DFT results

According to r²SCAN, against HSE06's band edges, the Li_Mg defect in MgZnS2 (I-42d, tetragonal) has an EA − EV of the dopant of 0.87 eV and a deepest defect transition level, from the nearer of the VBM and CBM of 0.87 eV. According to a hydrogen-like model (on r²SCAN+rVV10's band mass), the Be_B defect in BPSe4 (I-4, tetragonal) (remark: a hydrogen-like estimate) has an EA − EV of the dopant of 0.08 eV and a deepest defect transition level, from the nearer of the VBM and CBM of 0.08 eV.